First-principles data

CrMnCoSi [F4̄3m], neutral Cr vacancy, 32-atom cell
functional: r²SCAN
remark: doubtful: the cell may not be fully relaxed
average displacement of first-nearest-neighbor atoms away from the defect site: -0.273 Å
maximum host-atom displacement Δr_max: 0.620 Å

CsRbSn₂O₃ [R3̄m], neutral Rb vacancy, 28-atom cell, from the pure elements
functional: HSE
remark: doubtful: it includes the strain energy of another functional's geometry
formation energy E_f: 2.70 eV

NaSi₆ [Cmcm]
functional: HSE03
mean atomic volume: 19.0 Å³/atom

Ru₂Ir₃Zn [P4/mmm], (110) facet, 7.6 Å film
functional: LDA
WF: 4.97 eV

BaPt₂As₂ [I4/mmm]
functional: vdW-DF3-opt2
average DOS within approximately ±0.4 eV of the Fermi level: 0.454 states/eV per atom

Lu₃BiO₃ [C2/m], Te incorporated on the Bi sublattice, 1 in 4
functional: r²SCAN
cell parameter a: 12.68 Å
lattice parameter b: 3.808 Å
unit-cell edge length c: 11.47 Å
mean dopant-site bond length (CN = 21): 3.534 Å
ΔV/V (per-atom volumes): -0.370 %

W₄ZrTiMo₂S₁₆ [Amm2]
functional: rev-vdW-DF2
formation energy per atom: -1.05 eV/atom

In2Ga4Te3Se3 [Cm]
functional: r2SCAN+D3(BJ)
average interlayer spacing: 7.487 Å

karrooite (MgTi2O5) [Cmcm], P substituting for O (next to 1 Mg and 3 Ti), 1 in 30
functional: HSE
calculated largest gap near EF: 2.118 eV
calculated energy gap between occupied and unoccupied states: 2.118 eV
total spin magnetic moment of the cell: 1 Bohr magnetons
maximum spin magnetic moment on a single atom: 0.464 Bohr magnetons
observed: undoped MgTi2O5 (pseudobrookite, Cmcm): band gap = 3.4 eV

BeCd₄S₅ [I4̄]
functional: evGW0@r2SCAN
calculated band-gap energy: 2.80 eV

TaMo₃Se₇Te [P3m1], neutral Te on the Mo site (site 2 of 3), 36-atom cell, from the pure elements
functional: PET-OMAD-S (machine-learned potential)
remark: doubtful: it includes the strain energy of another functional's geometry
formation energy E_f: 4.26 eV

TiCo₄Cu [F4̄3m]
functional: r²SCAN
remark: doubtful
average DOS within approximately ±0.4 eV of the Fermi level: 0.904 states/eV per atom
electron spin polarization in an energy window around EF: -52.66 %
maximum spin magnetic moment on a single atom: 1.758 Bohr magnetons

Gd₂V₂O₇ [P1̄]
functional: mTASK
remark: not the ground state
maximum spin magnetic moment on a single atom: 6.784 Bohr magnetons

HfNi₂Te₃ [C2/m], (001) facet, 14.2 Å film
functional: LDA
remark: doubtful: it includes the strain energy of another functional's geometry
surface energy per unit area: 0.61 J/m²

La3InO3 [C2/m]
functional: vdW-DF
remark: doubtful
average DOS within approximately ±0.4 eV of the Fermi level: 0.305 states/eV per atom

Ca₂Nb₄IrPt₃ [Amm2]
functional: r²SCAN
remark: doubtful: it relaxed to a cell whose proportions differ from the given one's by over 8%
polycrystalline P-wave velocity: 4.565 km s⁻¹
isotropic aggregate VS: 2.236 km s⁻¹
Debye temperature from elastic constants: 270.3 K

Mg₃AgIn [Pm3̄m], neutral Ag on the In site, 30-atom cell, from the pure elements
functional: r²SCAN
remark: doubtful
formation energy E_f: -0.23 eV

Tb₂Fe₂CSi₂ [C2/m]
functional: GGA-PBEsol
mean atomic volume: 14.8 Å³/atom

TaZn₂ [P6₃/mmc], Ga incorporated on the Zn sublattice (6-fold site), 12.5% Ga
functional: MS-PBEl
average DOS within approximately ±0.4 eV of the Fermi level: 0.411 states/eV per atom

Ti₂CrZn [P4/mmm], Ta incorporated on the Ti sublattice, 1 in 16
functional: OFR2
average DOS within approximately ±0.4 eV of the Fermi level: 0.997 states/eV per atom

Sr₂NiSbO₆ [Fm3̄m]
functional: PBEsol+DMFT
max. long-lived d moment (PM state): 0.631 Bohr magnetons
largest instantaneous d-shell moment m_inst: 1.365 Bohr magnetons
m*/m_band: 2.340

SrSn₂Te₃ [P3̄m1], (112̄0) facet, 4.5 Å film
functional: HSE
calculated band-gap energy: 2.30 eV

Ga2AlAs3 [Cc], (010) surface, 10.4 Å film
functional: HISS+SOC
calculated band-gap energy: 2.10 eV

Ta₅Co [Cmmm], (010) facet, 19.9 Å film
functional: BEEF-vdW
WF: 4.81 eV